DFT results

Q: What does r2SCAN meta-GGA give for HfTi6In5 in Immm?
A: The average net Bader charge per Hf atom is 0.31 e, the average net Bader charge per Ti atom is 0.77 e and the average net Bader charge per In atom is -0.99 e.

Task: estimate the r2SCAN meta-GGA result for Ni5S4 in I-42m.
Answer: average net Bader charge per Ni atom 0.50 e and average net Bader charge per S atom -0.63 e

Q: What does r2SCAN meta-GGA give for monoclinic Zr5Fe2 in C2/c?
A: The average net Bader charge per Zr atom is 0.90 e and the average net Bader charge per Fe atom is -2.25 e.

Q: What does r2SCAN meta-GGA give for hexagonal Y3Mg2Pd3 in P6_3/mcm?
A: The average net Bader charge per Y atom is 1.44 e, the average net Bader charge per Mg atom is 1.46 e and the average net Bader charge per Pd atom is -2.42 e.

Q: What does r2SCAN+rVV10 give for monoclinic BaAg2SiTe2S2 in C2?
A: The average net Bader charge per Ag atom is 0.24 e, the average net Bader charge per Ba atom is 1.47 e, the average net Bader charge per Si atom is 1.93 e, the average net Bader charge per Te atom is -0.65 e and the average net Bader charge per S atom is -1.29 e.

Task: estimate the r2SCAN meta-GGA result for Ca3Pd3TlPb2 in Amm2.
Answer: average net Bader charge per Ca atom 1.38 e, average net Bader charge per Pd atom -1.02 e, average net Bader charge per Tl atom -0.40 e and average net Bader charge per Pb atom -0.34 e

Q: What does r2SCAN meta-GGA give for tetragonal Sr2MgPt3Sn4 in P-4m2?
A: The average net Bader charge per Sr atom is 1.42 e, the average net Bader charge per Mg atom is 1.51 e, the average net Bader charge per Pt atom is -1.45 e and the average net Bader charge per Sn atom is 0.00 e.

Task: estimate the r2SCAN meta-GGA result for tetragonal Sr2MgGa3Sn4 in P-4m2.
Answer: average net Bader charge per Sr atom 1.42 e, average net Bader charge per Mg atom 1.41 e, average net Bader charge per Ga atom -0.25 e and average net Bader charge per Sn atom -0.88 e

Task: estimate the r2SCAN meta-GGA result for Ag4Zn2Ga in Cmmm.
Answer: average net Bader charge per Ag atom -0.15 e, average net Bader charge per Zn atom 0.27 e and average net Bader charge per Ga atom 0.08 e

Task: estimate the r2SCAN+rVV10 result for TlSnIF2 in P21/m.
Answer: average net Bader charge per Tl atom 0.69 e, average net Bader charge per Sn atom 1.50 e, average net Bader charge per I atom -0.59 e and average net Bader charge per F atom -0.80 e

Task: estimate the r2SCAN+rVV10 result for orthorhombic Fr2TiAs2 in Ibam.
Answer: average net Bader charge per Fr atom 0.73 e, average net Bader charge per Ti atom 1.50 e and average net Bader charge per As atom -1.48 e

Q: What does r2SCAN meta-GGA give for tetragonal Sc2MgIr in P4/mmm?
A: The average net Bader charge per Sc atom is 1.42 e and the average net Bader charge per Ir atom is -2.64 e.